First-principles data

When substitutional ruthenium on an tungsten site in a-WSi2 (mean across local environments, one per site) is calculated with RPBE on r2SCAN geometries (remark: not checked against measurements; a learned potential made the glass), the substitutional formation energy referenced to bulk Ru and bulk W is -0.77 eV.
When an O atom (bonded to 1 In and 3 Zn; 2.78 Å from the defect) at interstitial H (charge +1; as a hydroxyl; nearest metals Zn at 2.4 Å, Zn at 2.5 Å, Ga at 2.6 Å, Zn at 2.7 Å and In at 2.7 Å) in amorphous In-Ga-Zn oxide (In:Ga:Zn = 1:3:2) is calculated with r²SCAN (remark: not checked against measurements; a learned potential made the glass; without the cell's charged background, about 0.2 eV higher per unit of positive charge; with the core hole its sign may differ), the initial-state contribution to the O 1s binding energy shift from the average over O atoms in the defect-free film is 0.24 eV and the O 1s BE shift (initial state only, same atom, defective minus pristine) is 0.50 eV.